PBEsol ΔSCF on r²SCAN+rVV10 geometries gives a surface Mo atom (bonded to 10 Mo, and to Mo and Cl of the adsorbate; 0.1 Å above the adsorbate-free surface's top heavy atom; one of 2 alike) beside reacted MoOCl4 (split into ClMoO (on Mo) and 3 × Cl (on Mo)) on bare Mo(110) slab (0.89 nm⁻² coverage) (remark: its lab check passed, but had no case like this; other products may be lower) an EB(Mo 3d5/2) (EF = 0, calibrated to one experimental line) of 227.83 eV and a Mo 3d5/2 core-level shift with respect to the substrate line of -0.07 eV.